Simulation summary

We ran transition-state theory on rev-vdW-DF2//r2SCAN+rVV10 on the reaction HfCp(NMe2)3 → Hf(C5H5)(NMe2)2* + NMe2* (HfCp(NMe2)3 = (cyclopentadienyl)tris(dimethylamido)hafnium) at a full inhibitor layer of ethanol (bound by EtOH → C2H5O* + ½ H2; 4.7 per nm²) on clean copper (111) surface (at a gas pressure of 10 Pa, in a 1.48 nm² simulation cell) (remark: not checked against measurements; a surface atom is drawn up, over an unknown barrier; an unconfirmed saddle; includes a rearrangement of the surface; the inhibitors move aside, over an unknown barrier; the product can fall back, so it assumes a further step that takes 1 s; with estimated vibrations) and found that its log₁₀ of the net reaction rate per surface site (s⁻¹) at 150 °C, side reactions ignored is -23.1, its log₁₀ of the net reaction rate per surface site (s⁻¹) at 250 °C, side reactions ignored is -22.0 and its log₁₀ of the net reaction rate per surface site (s⁻¹) at 350 °C, side reactions ignored is -21.2.

When a top Cr atom (originally bonded to 5 O) carrying 1 acac (the surface has 1 H on its O atoms) on clean Cr₂O₃(011̄2) slab (surface area of 1.32 nm² per cell) is calculated with r2SCAN+rVV10, the atoms-in-molecules (AIM) Bader charge of Cr is 1.87 e, the total Bader charge of the ligands is -0.67 e, the Δz(Cr), outward positive is 0.10 Å, the shortest surface bond of the Cr atom is 1.90 Å and the number of unbroken bonds between the Cr atom and the surface is 5.

We ran PBEsol ΔSCF on r2SCAN+rVV10 geometries on a Mg atom (bonded to 6 C, and to O of the surface) of intact adsorbed MgCp2 on 0.25 ML O(hcp)/Ru(0001)-(2×2) (at a coverage of 0.99/nm²) (remark: not checked against measurements; partly dissociated, with a bond stretched by over 18%) and found that its core-level Mg 2p3/2 binding-energy shift (relative to Mg bonded to 10 C in gaseous MgCp2, after adding the adsorbate-free surface's work function) is -0.75 eV.

We ran r2SCAN+rVV10 on rock-salt MgO with 2 Be for Mg in 16 formula units (one quasi-random cell, (111) film at -2% biaxial strain, space group P1) (remark: not checked against measurements) and found that its effective coordination number of Mg is 5.9, its max. Mg displacement from ideal site is 0.10 Å and its max. O displacement from ideal site is 0.18 Å.

When an isolated pair of neutral Kr and Ir atoms (lowest electronic state found, relative to the separate atoms) is calculated with scalar-relativistic PBE0 (remark: not checked against measurements; lacks spin-orbit coupling, which matters here), the interaction potential at an internuclear distance of 1.8 Å is 5.892 eV, the interaction potential at an internuclear distance of 2 Å is 2.085 eV, the interaction potential at an internuclear distance of 2.2 Å is 0.847 eV, the interaction potential at an internuclear distance of 2.4 Å is 0.535 eV, the interaction potential at an internuclear distance of 2.6 Å is 0.189 eV and the interaction potential at an internuclear distance of 2.8 Å is 0.048 eV.

When an O vacancy with added N near the interface of amorphous HfO2 on amorphous In3GaZn2O8 (0.5 Å into the amorphous In3GaZn2O8 from interface 2) is calculated with HSE06 hybrid DFT (remark: one site in one model), the net spin polarization N↑ − N↓ in charge state -1 is 0.00 Bohr magnetons, the nearest-neighbour distance of the N atom (N–Zn), q = -1 is 1.944 Å and the intrinsic atomic orbital (IAO) partial charge of N in charge state -1 is -1.14 e.

We ran ωB97M-V without VV10//ωB97X-D3(BJ) on gaseous PhSH (name: benzenethiol) (remark: not checked against measurements) and found that its static electronic polarizability (αxx + αyy + αzz)/3 is 13.8 Å^3.

We ran HSE06 hybrid DFT on Ca incorporated on the Hf sublattice in ferroelectric orthorhombic HfO₂ (remark: the host's gap may be too narrow) and found that its charge-state transition level (0/2-) referenced to the VBM is 1.10 eV and its charge-state transition level (0/2-) under the CBM is 4.97 eV.

When Pbcn Hf₀.₅Zr₀.₅O₂ with Sn on 6.25% of cation sites and uncompensated O vacancies on 3.12% of O sites (zero pressure, one Hf₁₅Zr₁₅Sn₂O₆₂ SQS) is calculated with r2SCAN+rVV10, the mean net Bader charge of Sn is 1.59 e, the mean net Bader charge of Hf is 2.72 e, the mean net Bader charge of Zr is 2.68 e and the mean net Bader charge of O is -1.36 e.

We ran r2SCAN meta-GGA on an O atom (bonded to 3 In and 1 Zn; to 2 In and 1 Zn without the defect; 3.39 Å from the defect) at interstitial H (charge -1; as a hydroxyl; nearest metals Ga at 2.4 Å, Ga at 2.6 Å, Zn at 2.6 Å, In at 2.7 Å and In at 2.8 Å) in amorphous 5:1:3 indium-gallium-zinc oxide (remark: such values missed their lab check; a learned potential made the glass; it may ionize in a larger cell; metals trap two of the electrons, and in HSE06 such forms are almost never as stable as charge +1; includes a lasting rearrangement of the glass) and found that its ¹⁷O quadrupolar coupling constant C_Q is -2.41 MHz and its electric field gradient asymmetry parameter is 0.75.

When neutral loss of NH₂ on electron ionization of gaseous MgF(NH₂) (products: MgF⁺ + NH₂ + 2 e⁻) is calculated with r2SCAN-D4//ωB97X-D3(BJ) (remark: not checked against measurements), the minimum energy thermochemically required for the reaction at 0 K is 11.18 eV.

We ran LAK on r2SCAN geometries on a Ga atom (bonded to 5 O at 1.88 to 2.02 Å) in amorphous Ga₂O₃ (quenched structure 4, no defects) (remark: such values missed their lab check; a learned potential made the glass) and found that its ⁷¹Ga NMR quadrupolar coupling parameter C_Q is -11.2 MHz.

We ran HSE06 on r2SCAN geometries on ZnO (P63mc) with Ti on 6.25% of the Zn sites (2.6×10²¹ cm⁻³) (periodic array of neutral dopants, at the undoped r2SCAN lattice, no spin-orbit coupling) (remark: not checked against measurements) and found that its height of the Fermi level above the conduction band bottom for rigid-band doping of the pure crystal to the same free-electron density is 1.760 eV and its Fermi-level density of states N(EF) for the same number of electrons in rigid host bands is 3.1e+21 per eV per cm³.

When the vacancy–F complex (Vac_O–F_O) in α-quartz SiO₂ (charge 0, spin 1/2, about C1 symmetry, nucleus: O with 2 Si at 1.61 to 1.62 Å, 3.19 Å from the atom with the most spin) is calculated with r2SCAN on HSE06 geometries (remark: in a test radical the isotropic part was over 25% off the all-electron value), the isotropic hyperfine parameter a for ¹⁷O is -21.6 MHz and the uniaxial hyperfine constant b of the oxygen-17 nucleus (A∥ = a + 2b) is -2.39 MHz.

We ran DFT-LDA on Bi-doped rutile TiO₂ with 1 Bi replacing Ti and 1 interstitial H per 8 formula units (energetically most favorable arrangement found, stress-free (P1), referred to the ideal rutile cell with a ≤ b) (remark: the same calculation in PBEsol on the r2SCAN+rVV10 structure missed its lab check) and found that its aa component of the electronic dielectric tensor is 6.80, its ε∞ (E ∥ b) is 6.96 and its ε∞ along c is 7.98.

We ran r2SCAN-D4/SMD//B3LYP-D4 with 12 explicit outer waters on the formation of [Co(C₃H₄N₂)(H₂O)₅]³⁺ from [Co(H₂O)₆]³⁺ and C₃H₄N₂ in water with loss of H₂O (ligand, in any protonation state: imidazole) (remark: the same calculation in ωB97M-V/SMD missed its lab check; the method's mean absolute error on like measurements is 1.9 log units; a ligand is largely a radical, so the oxidation state is only formal; a species may have a lower form) and found that its common logarithm of the equilibrium binding constant at 25 °C is -9.6.

We ran PBEsol ΔSCF on HSE06 geometries on a Si atom (bonded to 1 O at 1.64 Å and 3 Si at 2.32 to 2.35 Å; 2.9 Å from the defect's centre; 2.4 Å into the Si from the interface) at a regular Si-Si bond with added F (charge +1; 0.6 Å into the Si from the interface) in a stack of SiO2 on Si(001) (model 3) (remark: atoms' shifts narrowly missed their lab check; one small model of the interface; the passivant doesn't stay bonded at the defect; the named bond stays whole, and another breaks; the frozen core made Si's shifts 12% too large in test molecules) and found that its Si 2p core-level shift relative to the mean binding energy inside defect-free Si is 0.67 eV, its Si 2p ΔBE (initial-state part, ref. mean BE inside the Si without the defect) is 0.40 eV and its ΔBE(Si 2p), final-state term, w.r.t. mean line inside defect-free Si is 0.27 eV.

We ran one-shot HSE06 on r2SCAN+rVV10 orbitals and geometries on a Pca2_1 ZrO₂ (100) slab in vacuum (6 cation layers) (polarization along c, NH₃ adsorbed on both sides, 2 per side per 26 Å² surface cell) (remark: not checked against measurements) and found that its surface energy per unit area (mean of both faces, relative to the crystal and free NH3 at 0 K) is 0.6 J/m², its E_rel w.r.t. monoclinic P21/c bulk and NH₃(g) at 0 K is 213.3 meV per cation, its ΔE_bulk of the parent phase relative to the m-phase (P21/c) is 62.4 meV per cation and its average adsorption energy E_ads per NH₃ molecule, referenced to the clean slab (negative if favourable) is -0.650 eV.

When an O atom (bonded to 1 In, 1 Ga and 2 Zn; 2.94 Å from the defect) at an O vacancy holding one H (charge -1; as H on metal; the missing O was bonded to 1 In, 2 Ga and 1 Zn; nearest metals Ga at 1.7 Å, Ga at 1.7 Å, Zn at 1.9 Å, In at 2.6 Å and Ga at 3.2 Å) in amorphous 1:3:6 indium-gallium-zinc oxide is calculated with LAK on r2SCAN geometries (remark: such values missed their lab check; a learned potential made the glass; metals trap two of the electrons, and in HSE06 such forms are almost never as stable as charge +1; the sign means little, as η is near 1), the ¹⁷O quadrupolar coupling constant C_Q is 1.20 MHz.

We ran HSE06 on r2SCAN geometries on Sb-doped SiGe (F-43m, 6.25% of Ge sites substituted, 1.5×10²¹ cm⁻³) (ordered alloy, periodically repeated neutral dopants, lattice constants fixed at the undoped r2SCAN values, no SOC) (remark: this method missed its lab check) and found that its optical mass m_opt of the unperturbed host bands filled to the same electron concentration is 0.380 mₑ and its unscreened Drude plasma frequency of the pure host with equivalent rigid-band electron doping is 2.31 eV.

When Ruddlesden-Popper Sr3Hf2O7 ((001) film at 0% biaxial strain, space group Cmc21) is calculated with HSE06 on r2SCAN+rVV10 geometries (remark: not checked against measurements), the calculated E_gap is 5.9 eV.

When a bilayer of α-In2Se3 (fourfold side down) on α-In2Se3 (fourfold side up) sliding from AcBbA BcCaB to AcBbA CaAbC stacking (at -2% biaxial strain, sites lettered from the bottom, anions in capitals) is calculated with HSE06-D3(BJ) on r2SCAN+rVV10 geometries (remark: not checked against measurements; a layer's own planes slip at some shifts, so it may keep its form only by symmetry), the change in the potential step ΔV = V(vacuum above) − V(vacuum below) is 10.3 mV and the magnitude of ΔP_2D/2 on switching (out-of-plane dipole per unit area) is 0.046 pC/m.

We ran LAK on r2SCAN geometries on an O atom (bonded to 1 In, 2 Ga and 1 Zn at 1.84 to 2.29 Å) in amorphous InGaZnO4 (cooled at 270 K/ps) (defect-free, quenched sample 1) (remark: such values missed their lab check; a learned potential made the glass) and found that its ¹⁷O quadrupolar coupling constant C_Q is -1.82 MHz.

We ran ωB97X-D3(BJ) on gaseous MnH⁺ (sextet, cation of: manganese monohydride) and found that its Mn–H distance is 1.611 Å.

We ran r2SCAN+rVV10 on CaTiO₃ (perovskite, 8 f.u. cell, 2 La in place of Ca, 2 Al in place of Ti) (single stress-free SQS cell, P1) (remark: not checked against measurements) and found that its fractional contribution of oxygen to the valence band edge is 0.96, its Ti contribution to the conduction band minimum is 0.92 and its O contribution to the conduction band minimum is 0.05.

We ran LAK + Boltzmann transport with a constant mean free path on GaAu₂Mg (P6₃/mmc, #194) (r2SCAN-optimized geometry) (remark: the same calculation in r2SCAN missed its lab check; so anisotropic that a polycrystal's value can lie far from the mean) and found that its nH(295 K) from the magnitude of the mean Hall coefficient is 1.92 ×10²² cm⁻³ and its Hall mobility per nm of mean free path at 295 K is 2.30 cm²/(V s).

When α-Al₂O₃(0001) bearing 15.3 bridging OH groups per nm², after uptake of 2.9 HF per nm² (surface area of 1.37 nm² per cell) is calculated with HSE06//r2SCAN+rVV10 (remark: a rebuilt layer, which a real surface needn't reach), the energy of the highest occupied electronic state in the slab's upper half, with the vacuum level at zero is -7.35 eV and the lowest unoccupied state in the upper half of the slab, referenced to the vacuum level is -0.88 eV.

When the etch step (*Si)2(*SiCl)SiCl + H2O(g) → (*Si)2SiCl(OH) + *SiHCl (H2O breaking the Si-Si dimer bond) on Cl/Si(100)-(2×1) with Cl-Si-Si-Cl dimers (simulation cell of 1.18 nm²) is calculated with r2SCAN+rVV10 (remark: this method missed its lab check on barriers), the activation energy Ea with respect to the adsorbed reactant state is 1.34 eV, the E(TS) − E(separated reactants) is 1.17 eV, the reverse barrier height is 1.45 eV and the overall barrier height (largest energy of any state relative to any preceding state) is 1.34 eV.

When gaseous InMe2(NMe2) (name: (dimethylamido)dimethylindium) is calculated with ωB97M-V//ωB97X-D3(BJ) (remark: not checked against measurements), the VIE is 7.46 eV, the adiabatic IP is 6.95 eV, the adiabatic electron affinity (EA_a) is 0.29 eV and the anion vertical electron detachment energy (VEDE) is 1.08 eV.

We ran rev-vdW-DF2//r2SCAN+rVV10 on the reaction [C5H7O2]* + HfCpCl3 → Cl* + [C5H7O2]Hf(C5H5)Cl2 (HfCpCl3 = trichloro(cyclopentadienyl)hafnium) at a full inhibitor layer of acetylacetone (enol) (bound by Hacac + NH2* → C5H7O2* + NH3; 3.4 per nm²), less one molecule per cell, on amorphous Si₃N₄ with 4.3×10¹⁴ cm⁻² NH₂ and 4.3×10¹⁴ cm⁻² NH (A = 1.16 nm² per cell) (remark: not checked against measurements; its edge-sharing tetrahedra may be unusually reactive; one patch of a glass that a learned potential made; the slab has a lower form) and found that its apparent barrier (transition state vs. separated reactants) is 1.39 eV, its reaction barrier from the adsorbed state is 2.31 eV, its reaction energy from the separated reactants to the adsorbed products is -1.02 eV and its ΔE, separated reactants → separated products is -0.20 eV.

We ran rev-vdW-DF2 on O-precovered Mo(110) (8.0 O per nm²) with adsorbed MoOI₂ (in-plane cell area 1.12 nm²) (remark: the layer rearranges into a higher form than its reference, and a lower one may exist) and found that its sum of net atomic Bader charges over the adsorbate is -1.19 e, its ΔWF on adsorption is -0.50 eV and its maximum harmonic vibrational wavenumber of the adsorbate is 519 1/cm.

When wurtzite GaN doped with 41.7% Sc on the cation sites (film orientation (0001), +3% biaxial strain, single quasi-random Ga₂₈Sc₂₀N₄₈ supercell, lowest unconstrained path located for switching 48 formula units) is calculated with HSE06 on r2SCAN+rVV10 geometries (remark: not checked against measurements), the barrier height for polarization switching is 51.5 meV per formula unit.